Ir3Cr (Pm-3m) (+0.75% strain applied along the [111] axis) was studied in DFT (PBEsol), where its magnetization M equals 0.28 μB/atom.

Within r2SCAN meta-GGA, CuNi2Rh4Co (P4mm) (keeping the CoPt4Ni2Cu lattice) is found to have a magnetization M of 1.01 μB/atom.

Within r2SCAN meta-GGA, rhodochrosite (manganese carbonate) (-1% strain applied along the [0001] axis) is found to have a magnetization M of 0.00 μB/atom.

IrMoTiO9 (P4mm) was studied in r2SCAN meta-GGA (remark: doubtful), where its magnetization M equals 0.03 μB/atom.

Within mBEEF, beta-O (R-3m) is found to have a magnetization M of 1.00 μB/atom.

Within DFT (PBEsol), Ni4RuPt3 (Pmm2) is found to have a magnetization M of 0.28 μB/atom.

ErRbS2 (R-3m) (+2% strain applied along the [1-100] axis) was studied in AK13, where its magnetization M equals 0.75 μB/atom.

CoTa (P4/nmm) (keeping the TaRh lattice) was studied in r2SCAN meta-GGA, where its magnetization M equals 0.67 μB/atom.

Mn2NiCo (P-6m2) (keeping the CoNiPt2 lattice) was studied in DFT (PBEsol) (remark: doubtful: two programs disagree under PBEsol), where its magnetization M equals 2.31 μB/atom.

SnPtU (P-62m) (+1.5% strain applied along the [1-100] axis) was studied in HSE06 hybrid DFT, where its magnetization M equals 1.03 μB/atom.

Mo2Re2S3Te5 (P3m1) (at 1.5 GPa) was studied in HSE06 hybrid DFT, where its magnetization M equals 0.11 μB/atom.

Within r2SCAN meta-GGA, PtCo4W (F-43m) is found to have a magnetization M of 1.04 μB/atom.

Within r2SCAN meta-GGA, KNaMnH6 (P4/nmm) is found to have a magnetization M of 0.33 μB/atom.

CrKF6 (R-3) (parallel magnetic moments) was studied in HSE06 hybrid DFT, where its magnetization M equals 0.12 μB/atom.

hexagonal iron germanide (P6/mmm) (-1.5% strain applied along the [0001] axis) was studied in r2SCAN meta-GGA, where its magnetization M equals 1.10 μB/atom. In experiments on unstrained FeGe (B20, P213), the saturation moment per atom is 0.5 μB (bulk, field-saturated helimagnet).

Pt3NiCaS5O3 (Cm) was studied in HSE06 hybrid DFT (remark: not the ground state), where its magnetization M equals 0.15 μB/atom.

Co4NiRu (C2/m) was studied in DFT-LDA, where its magnetization M equals 1.17 μB/atom.

Within DFT (PBEsol), Ir4Fe3Si (I4/mmm) (remark: not the ground state) is found to have a magnetization M of 1.02 μB/atom.

ScCr2B6 (P6/mmm) was studied in r2SCAN+rVV10, where its magnetization M equals 0.41 μB/atom.

Within DFT (PBEsol), Ni2PdTiGe2 (P4mm) is found to have a magnetization M of 0.03 μB/atom.

Ni4Pt (I4/mmm) was studied in DFT-LDA, where its magnetization M equals 0.52 μB/atom.

Ni4PtPd2Mn (P4/mmm) was studied in DFT-LDA, where its magnetization M equals 0.72 μB/atom.

In3PtMn2 (P4/mmm) (keeping the Mn2NiIn3 lattice) was studied in r2SCAN meta-GGA, where its magnetization M equals 1.15 μB/atom.

Within HSE06 hybrid DFT, Ni4Ag3 (I4/mmm) is found to have a magnetization M of 0.41 μB/atom.